{"formula": "tetragonal LiOH", "sg": "P4/nmm, No. 129", "case": "two-dimensional structure, 1-layer-thick film", "xc": "r²SCAN+D4", "remark": "doubtful: it includes the strain energy of another functional's geometry", "formation energy [eV atom⁻¹]": -1.66}
{"formula": "trigonal tungsten molybdenum carbide WMoC2", "sg": "P-3m1, No. 164", "xc": "revPBE", "electronic DOS in a window of about ±0.2 eV centered on the Fermi energy [states/eV per atom]": 0.346, "mean magnitude of the group velocity on the Fermi surface [10⁵ m/s]": 3.768}
{"formula": "TiGeSi", "sg": "F222", "case": "(110) surface, 8.5 Å film", "xc": "PBEsol", "electronic DOS in a window of about ±0.2 eV centered on the Fermi energy [states/eV per atom]": 0.582}
{"formula": "rhombohedral CdSnO3", "case": "(0001) surface plane, 15.0 Å thick film", "xc": "PBE", "remark": "doubtful: it includes the strain energy of another functional's geometry", "surface energy σ [J m-2]": 0.63}